First-principles data

GeNi₂Zr [P6₃/mmc, No. 194] by r2SCAN (remark: the magnetic order is undecided) → maximum local moment m_max 0.12 μB, volume magnetization μ_0M 0.05 T, abs(P(E_F)) 34 %, energy gain of the FM state over the most stable alternative spin configuration 1 meV per magnetic atom